Task: estimate the DFT-r2SCAN result for Ca$_3$InN$_3$ (space group #176).
Answer: net magnetic moment μ 0.00 μB per atom